Simulation summary

## OH-terminated α-cristobalite SiO2(101) with 4.9 single Si-OH groups per nm², band of the Hf-N stretch of N bonded to two C and Hf (mixed with the rock of CH3 bonded to N; symmetric N-C stretch of CH3 bonded to N; the higher in wavenumber of 2 such; 2 modes per cell) at the reacting site after the step Al-O-H* + Hf(NMe2)4 → Al-O-Hf(NMe2)3* + HNMe2 (earlier: AlMe3 monomer binds at O-H and loses Me as CH4, then H2O replaces the grafted group's Me with OH, releasing CH4 (twice)), in-plane cell area of 1.6 nm²
r2SCAN+rVV10 results
remark: not checked against measurements; the product may have lower forms
infrared intensity (per cell, field normal to the surface): 21 km/mol